Simulation summary

Formula & Space group & Functional & Remark & Alloy formation enthalpy from the Imm2 parent compounds CdZn$_{4}$Se$_{4}$Te and CdZn$_{4}$S$_{4}$Te [meV per atom] \\
\hline
Cd2Zn8Se3S5Te2 & C2 & HSE06 hybrid DFT & doubtful: it includes the strain energy of another functional's geometry & 6.376 \\